First-principles data

Task: estimate the DD-PBE0 on HSE06 geometries result for the F_{O}–F_{O} pair in monoclinic zirconia (space group P21/c, No. 14) (charge +1, spin 1/2, on the O site with 3 Zr at a mean 2.09 Å and the O site with 3 Zr at a mean 2.09 Å, about C1 symmetry, nucleus: F with 3 Zr at 2.15 to 2.29 Å, part of the defect, 2.21 Å from the atom with the most spin).
Answer: isotropic ¹⁹F hyperfine coupling a 5.05 MHz, axial ¹⁹F hyperfine coupling b (A∥ = a + 2b) 23.8 MHz and net spin on the atom (in its Voronoi cell) 0.045 electrons